Computed values

At the DD-PBE0 on HSE06 geometries level, a magnesium dopant on a boron site neighboring a magnesium dopant on a boron site in c-BN (charge 0, S = 1, approximately C2v symmetry) (remark: probably depends on the cell's size) shows a net spin on all the B atoms of -0.04 electrons, a net spin on all the Mg atoms of 0.05 electrons and a net spin on all the N atoms of 1.99 electrons.